According to r2SCAN+U, wolframite-type NiMoO4(1 1 1) (No. 13) (terminated by O over O and O, from the bulk band edges) has a valence band maximum below the vacuum level of 7.83 eV. At the HSE06 level, CaMg5Se6(1 1 -1) (No. 12) (terminated by Se over 2 Mg, from the bulk band edges) shows a valence band maximum below the vacuum level of 6.61 eV. According to r²SCAN, the (10-1) surface of La3AlCrS7 (P21) (ending in S over S and La, from the bulk band edges) has a valence band maximum below the vacuum level of 4.60 eV. At the HSE06 level, the (311) surface of BaLu2O4 (Fd-3m) (ending in half a plane of Lu over 2 O, from the bulk band edges) shows a valence band maximum below the vacuum level of 4.94 eV. According to HSE06, the (110) surface of MgAlCrO4 (Imma) (ending in half a plane of Mg over AlCrO4, from the bulk band edges) has a valence band maximum below the vacuum level of 6.31 eV. At the HSE06 level, the (10-11) surface of calcite CaCO3 (R-3c) (ending in half a plane of CaO2 over CO, from the bulk band edges) shows a valence band maximum below the vacuum level of 7.26 eV. At the r2SCAN+rVV10 level, AgGaTeSe(1 1 -1) (No. 9) (terminated by Te over Ga, from the bulk band edges) shows a valence band maximum below the vacuum level of 5.26 eV. At the HSE06 level, ordered Hf0.875Ti0.125O2(0 1 -1) (No. 2) (terminated by 2 O over 2 O and HfTiO2, from the bulk band edges) shows a valence band maximum below the vacuum level of 7.26 eV. At the r2SCAN+rVV10 level, Cd4Te2SeS(1 0 2) (No. 121) (terminated by Cd4Te2SeS over Cd4Te2SeS, from the bulk band edges) shows a valence band maximum below the vacuum level of 5.69 eV. According to r²SCAN, GdY15O24(1 1 0) (No. 5) (terminated by YO3 over 2 Y, from the bulk band edges) has a valence band maximum below the vacuum level of 5.05 eV. According to HSE06, Ag2Al2TeSe3(2 0 -1) (No. 5) (terminated by Ag over Se, from the bulk band edges) has a valence band maximum below the vacuum level of 5.97 eV. At the HSE06 level, langasite-type La3Zn3Ge2SbO14(01-11) (terminated by La over 2 O, from the bulk band edges) shows a valence band maximum below the vacuum level of 5.98 eV. According to r²SCAN, the (01-12) surface of KTe3O6F (R-3) (ending in Te over O, from the bulk band edges) has a valence band maximum below the vacuum level of 6.69 eV. At the HSE06 level, the (130) surface of BaPdS2 (Cmcm) (ending in S over BaS, from the bulk band edges) shows a valence band maximum below the vacuum level of 5.05 eV. According to HSE06, TlSnPS4(1 0 0) (No. 33) (terminated by 2 S over P, from the bulk band edges) has a valence band maximum below the vacuum level of 5.85 eV. At the r2SCAN+U level, MnFeF5(1 0 -2) (No. 15) (terminated by F over MnFeF3, from the bulk band edges) shows a valence band maximum below the vacuum level of 6.46 eV. According to r²SCAN, Mg2ZnMoN4(1 1 2) (No. 121) (terminated by 3 N over Mg2ZnMo, from the bulk band edges) has a valence band maximum below the vacuum level of 6.37 eV. According to HSE06, CaGa2As2(10-11) (No. 166) (terminated by half a plane of Ca over As, from the bulk band edges) has a valence band maximum below the vacuum level of 2.68 eV. According to r²SCAN, Gd2GeO5(0 0 1) (No. 14) (terminated by O (out of GdO) over Gd, Ge, half a plane of O, O, O, Gd (out of GdO), GdO, O, O, Gd, Ge, 4 O, Ge, Gd, O, O, GdO and GdO, from the bulk band edges) has a valence band maximum below the vacuum level of 7.59 eV. According to HSE06, the (011) surface of EuCl2 (Pnma) (ending in Cl over Cl and Eu, from the bulk band edges) has a valence band maximum below the vacuum level of 5.59 eV. According to r²SCAN, ZnHfN2(0 0 1) (No. 141) (terminated by N over ZnHf, from the bulk band edges) has a valence band maximum below the vacuum level of 3.86 eV. At the r2SCAN+U level, the (010) surface of Sr2MnMoO6 (P21/c) (ending in O over O, from the bulk band edges) shows a valence band maximum below the vacuum level of 5.13 eV. According to r²SCAN, the (01-15) surface of Ba2CdB6O12 (R-3) (ending in O over O and O, from the bulk band edges) has a valence band maximum below the vacuum level of 6.63 eV. At the r²SCAN level, Sr2Fe2OSe2F2(0 0 1) (No. 139) (terminated by half a plane of Se over Fe2O, from the bulk band edges) shows a valence band maximum below the vacuum level of 5.50 eV.